Simulation summary

* Bi/Pt(111) (single adatom): r2SCAN+rVV10 (remark: this method missed its lab check on barriers; the program warned about an electronic state) lowest hopping diffusion barrier 0.235 eV
* the reaction cyclo[CH2CH2CHCHCH]* → CpH* + H* on Al-terminated NiAl(100): harmonic transition-state theory on RPBE//rev-vdW-DF2 (remark: the barrier may be too low, as DFT didn't follow the whole path) decadic logarithm of the forward rate coefficient in s⁻¹ at 200 °C 4.8, decadic logarithm of the forward rate coefficient in s⁻¹ at 300 °C 6.4, decadic logarithm of the forward rate coefficient in s⁻¹ at 400 °C 7.4, log10 of the site-normalized backward rate constant in s⁻¹ at unit coverages, 300 °C 2.5
* rhombohedral Sb<sub>2</sub>Te<sub>3</sub> (antimony telluride) (R-3m), tetradymite structure, uniaxial tension along [0001], other stresses relaxed: rev-vdW-DF2 true axial stress σ<sub>t</sub> under 1% tensile strain 0.26 GPa, true axial stress σ<sub>t</sub> under 2.5% tensile strain 0.59 GPa, true axial stress σ<sub>t</sub> under 5% tensile strain 0.96 GPa, true axial stress σ<sub>t</sub> under 7.5% tensile strain 1.16 GPa, true axial stress σ<sub>t</sub> under 8.8% tensile strain 1.23 GPa, true axial stress σ<sub>t</sub> under 9.4% tensile strain 1.24 GPa
* clean (110) surface of tungsten, B atom (bonded to 3 F, and to 3 W of the surface) of intact adsorbed BF3, areal coverage of 0.88 per square nanometer: PBEsol ΔSCF on r2SCAN+rVV10 geometries (remark: not checked against measurements) B 1s BE shift from B with 3 bonded F neighbors in BF<sub>3</sub> vapor (WF of the adsorbate-free surface added) -4.91 eV
* β-Ga2O3 (C2/m), Li on Ga's site next to Zr on Ga's site, charge 0, spin 1/2, on the Ga site with 4 O at a mean 1.84 Å and the Ga site with 6 O at a mean 2.00 Å, about C1 symmetry, nucleus: Li with 4 O at 1.86 to 1.94 Å, part of the defect, 1.94 Å from the atom with the most spin: r2SCAN on HSE06 geometries ⁷Li isotropic hyperfine coupling constant -2.57 MHz, ⁷Li dipolar hyperfine coupling T (A∥ = a<sub>iso</sub> + 2T) 2.55 MHz, C<sub>Q</sub>(⁷Li) -0.14 MHz, atomic spin population (Voronoi partitioning) -0.004 electrons
* rutile GeO2 (P42/mnm), Co on Ge's site, charge -2, spin 3/2, about D2h symmetry, nucleus: O with 3 Ge at 1.87 to 1.90 Å, 4.46 Å from the atom with the most spin, mean of 8 alike: DD-PBE0 on HSE06 geometries ¹⁷O isotropic hyperfine coupling constant -0.54 MHz, ¹⁷O anisotropic hfi parameter (A∥ − a)/2 -0.21 MHz, ¹⁷O C<sub>Q</sub> 8.07 MHz, atomic spin population (Voronoi partitioning) 0.002 electrons
* aqueous In(OH)<sub>2</sub>(H<sub>2</sub>O)-PH<sub>2</sub> + OH⁻ reaction (In–P cleavage, InP cluster model), microsolvated by 3 additional H2O, c(etchant) = 1 mol/L, bond hydrolysis: DLPNO-CCSD(T)/CBS//B3LYP-D4 plus ωB97M-V/SMD solvation (remark: this method missed its lab check; the metal has fewer neighbors than in many solids, so may react far more easily than its film; the metal may hold too few waters; ωB97M-V's barriers on metals are below measured ones) Gibbs energy of activation at 25 °C taken as the largest increase from the reactants or any preceding minimum 108.5 kJ/mol, decadic logarithm of the Eyring–Polanyi rate per bond in s⁻¹ at 25 °C with etchant at 1 mol dm⁻³ -6.2
* pair of neutral Ta and Hg atoms in vacuum, zero of energy at infinitely separated atoms, lowest electronic state obtained: scalar-relativistic ωB97M-V (remark: not checked against measurements; lacks spin-orbit coupling, which matters here) pair interaction energy at an interatomic distance of 1.2 Å 130.2 eV, pair interaction energy at an interatomic distance of 1.3 Å 85.05 eV, pair interaction energy at an interatomic distance of 1.4 Å 56.36 eV, pair interaction energy at an interatomic distance of 1.5 Å 37.76 eV, pair interaction energy at an interatomic distance of 1.6 Å 25.52 eV, pair interaction energy at an interatomic distance of 1.8 Å 11.79 eV
* amorphous In-Zn mixed oxide with a molar In-to-Zn ratio of 2:1, O atom (bonded to 2 In and 1 Zn at 1.94 to 2.04 Å), undefected host, quenched structure no. 8: r2SCAN meta-GGA (remark: such values missed their lab check; a learned potential made the glass) ¹⁷O quadrupolar coupling constant C_Q 5.43 MHz, electric field gradient asymmetry parameter 0.41
* reaction Ir(EtCp)(CO)2* → Ir(EtCp)(CO)* + CO* on Ir(111) precovered with 1.9 (EtCp) per nm², slab cell with a surface area of 1.61 nm²: rev-vdW-DF2 Ir-C separation at the saddle point for the dissociating bond 3.37 angstrom, absolute value of the transition-state imaginary frequency, frozen slab 135 1/cm, transition-state net Bader charge of the adsorbate -0.66 e, E<sub>ZPE</sub>(TS) − E<sub>ZPE</sub>(IS) -0.02 eV
* Zn<sub>0.67</sub>Mg<sub>0.33</sub>O with 4.17% cation-site Sc doping compensated by 2.08% cation-site vacancies in the layered-hexagonal (h-BN-type) phase, layers held planar, unstressed, disorder represented by a single Zn<sub>29</sub>Mg<sub>16</sub>Sc<sub>2</sub>O<sub>48</sub> quasirandom cell: DFT-LDA (remark: not checked against measurements) total energy relative to the wurtzite structure 16.7 meV per formula unit
* *Mo(CH<sub>3</sub>)Cl<sub>3</sub> + *H → *MoCl<sub>3</sub> + *CH<sub>4</sub> on Mo(111): rev-vdW-DF2 (remark: this method puts whole depositions too far uphill) reaction energy at infinite separation of the adsorbed species -0.22 eV
* Ti_Hf point defect close to the interface of amorphous HfO<sub>2</sub> on amorphous InGaZn<sub>4</sub>O<sub>7</sub>, 0.7 Å into amorphous HfO<sub>2</sub> from interface 1, site bonded to 5 O, E<sub>F</sub> at the VBM of amorphous InGaZn<sub>4</sub>O<sub>7</sub>, vs hcp Ti and hcp Hf: HSE06 hybrid DFT (remark: one site in one model; a hybrid's energy for a metal is a doubtful reference; not checked against measurements) ΔE<sub>f</sub>, charge state 0 0.72 eV
* orthorhombic Pca2₁ ZrO<sub>2</sub>, biaxial strain +1% in the (011) film plane, domain-wall-free switching through Pbcm with oxygen anions penetrating the cation planes: r2SCAN+rVV10 mean displacement of the anion sublattice relative to the cation sublattice 0.715 angstrom, effective anion charge averaged over the switching path -2.03 e
* additional C atom in a-TaC, one cell, deepest site, nearby atoms: Ta (2.04, 2.11, 2.23, 2.25, 2.28 Å): r2SCAN meta-GGA (remark: a learned potential made the glass) C Bader charge -1.76 e, estimated partial volume per C atom 3.9 Å3, maximum host-atom displacement (C atom) 0.40 angstrom
* cubic RuSi (ruthenium monosilicide) (Pm-3m), vacancy-mediated migration of Rh, substituting for Si, as a complex with a vacant Si site: r2SCAN meta-GGA (remark: not checked against measurements; an upper bound; activation energies built on it missed their lab check) migration barrier in all three dimensions 2.26 eV, highest saddle-point energy for solute jumps, relative to the most stable solute–vacancy pair 2.03 eV